Calculated properties

## Y2(CN2)3 [R-3c, #167]
HSE06 results
volume: 16 Å³/atom